First-principles data

When K2MnF4 (I4/mmm, #139) is calculated with DFT-LDA, the V/N is 15 Å³ per atom.
When Sr2ZrFeO6 (Fm-3m, #225) (-0.8% uniaxial strain along [110]) is calculated with MACE-MPA-0 (machine-learned potential), the V/N is 13 Å³ per atom.